{"formula": "monoclinic Ba2Br2O2Zn", "sg": "C2/m, #12", "xc": "r2SCAN meta-GGA", "mean distance from Ba to its 3 nearest neighbours [Å]": 2.606}